Simulation summary

Ge vacancy near the SiO₂/strained Si₀.₇₅Ge₀.₂₅(001) interface (in-plane lattice parameter of Si), 2.1 Å into Si₀.₇₅Ge₀.₂₅ from interface no. 1, site having 1 Ge and 3 Si atoms as bonding partners by HSE06 (remark: one site in one model; shallow levels aren't counted; the defect moves or rebonds away from this site; includes a wider rearrangement of the stack; its rebonding leaves an atom further out short of a bond) -> stable charge q at the Si₀.₇₅Ge₀.₂₅ conduction-band edge Fermi level position -1 e